The (010) facet of monoclinic Ag3In2BiO6 [C2/m, no. 12] (film thickness 10.2 Å) was studied in vdW-DF-cx, where its ionization potential equals 5.09 eV. Within r2SCAN+rVV10, an atomically thin sheet of monoclinic Bi5SbSeTe8 [Cm, no. 8] (1 ML) is found to have an ionization potential of 5.41 eV. The (10-11) facet of ilmenite KSbO3 (film thickness 18.2 Å) was studied in r²SCAN, where its ionization potential equals 5.02 eV. The (100) facet of monoclinic MgTiO3 [C2/m, no. 12] (film thickness 12.7 Å) was studied in PBE, where its ionization potential equals 7.57 eV. The (010) facet of orthorhombic CaCdS2O8 [Amm2, no. 38] (film thickness 3.5 Å) was studied in PBEsol, where its ionization potential equals 7.31 eV. Within PBE+D3(BJ), the (100) facet of beta-Li2SO4 [P21/c, no. 14] (film thickness 8.1 Å) is found to have an ionization potential of 7.24 eV. The (10-10) facet of trigonal Sn3SSe2 [P-3m1, no. 164] (film thickness 7.2 Å) was studied in PBEsol, where its ionization potential equals 4.98 eV. A sheet of SiP [C2/m] (2 layers) was studied in rev-vdW-DF2, where its ionization potential equals 5.66 eV. The (100) facet of tetragonal GeSi5 [I-4m2, no. 119] (5.8 Å slab, dangling bonds saturated with H) was studied in HSE06@PBE, where its ionization potential equals 5.19 eV. Within HSE06@PBE, the (11-20) facet of trigonal Ga2AlAs3 [P3m1, no. 156] (film thickness 10.0 Å) is found to have an ionization potential of 5.46 eV. Within RPBE, the (100) facet of beta-Ga2O3 [C2/m, no. 12] (film thickness 6.1 Å) is found to have an ionization potential of 6.89 eV. Within PW91, an atomically thin sheet of HfSSe is found to have an ionization potential of 5.74 eV. Within HSE06, the (110) facet of orthorhombic TiSnS4 [Imma, no. 74] (film thickness 5.0 Å) is found to have an ionization potential of 6.55 eV. The (11-20) facet of trigonal AgCuCl2 [P3m1, no. 156] (film thickness 7.9 Å) was studied in HSEsol, where its ionization potential equals 6.69 eV. The (11-20) facet of rhombohedral GaAlAsSb [R3m, no. 160] (film thickness 6.3 Å) was studied in PBE, where its ionization potential equals 4.93 eV. The (001) facet of rock-salt RbCl (film thickness 19.6 Å) was studied in PBEsol, where its ionization potential equals 6.05 eV. A (10-10)-cut slab of Sc2AlN3 (approximately 8 Å thick, {211} in cubic notation, with lutetium replacing the outermost scandium) was studied in HSE06, where its ionization potential equals 3.92 eV. Within AM05, the (110) facet of thortveitite (Sc2Si2O7) (film thickness 15.1 Å) is found to have an ionization potential of 7.04 eV. Within HSE06@PBE, the (001) facet of monoclinic GaAlO3 [C2/m, no. 12] (film thickness 11.0 Å) is found to have an ionization potential of 8.13 eV. Within HSE06@PBE, a neutral germanium antisite on the sulfur site in a sheet of GeS (periodic cell with 32 atoms) is found to have an ionization potential of 5.35 eV. The (111) surface of antifluorite Rb2Se [Fm-3m] (4.6 Å film) was studied in HSE06@PBE, where its ionization potential equals 3.63 eV. Within LDA, the (100) facet of TiO2-II (film thickness 4.5 Å) is found to have an ionization potential of 8.15 eV. In the lab, TiO2 (phase not stated) shows an ionisation energy of 7.3 eV. Within revPBE, the (100) surface of Li3GaAl2O6 [C2/m] (4.3 Å film) is found to have an ionization potential of 4.38 eV. Within PBEsol+D3(BJ), the (100) facet of orthorhombic Cd3SSeTe [Imm2, no. 44] (film thickness 4.4 Å) is found to have an ionization potential of 5.41 eV.